Q: What does DFT-r2SCAN give for Cu2Fe3O8Se2Sr4 [#139]?
A: The 4p-projected electron count per Se site in the occupied bands is 5.0 and the normalized first moment of the occupied Se 4p projected density of states about EF is -3.42 eV.

Q: What does DFT-r2SCAN give for Pd4PtBi2 [C2/m]?
A: The 6p-projected electron count per Bi site in the occupied bands is 3.0 and the normalized first moment of the occupied Bi 6p projected density of states about EF is -4.14 eV.

Task: estimate the r²SCAN+U result for Li2Fe(CO3)(PO4) [P-1].
Answer: 3d-projected electron count per Fe site in the occupied bands 5.6, band center ε_3d − E_VBM of occupied Fe states -5.94 eV, 2p-projected electron count per C site in the occupied bands 1.4, band center ε_2p − E_VBM of occupied C states -5.93 eV, 3p-projected electron count per P site in the occupied bands 1.0 and band center ε_3p − E_VBM of occupied P states -5.63 eV

Q: What does r²SCAN+rVV10 give for F8InZn2 [#2]?
A: The 3d-projected electron count per Zn site in the occupied bands is 9.8, the band center ε_3d − E_VBM of occupied Zn states is -3.90 eV, the 5s-projected electron count per In site in the occupied bands is 0.4, the band center ε_5s − E_VBM of occupied In states is -4.85 eV, the 5p-projected electron count per In site in the occupied bands is 0.5 and the band center ε_5p − E_VBM of occupied In states is -3.09 eV.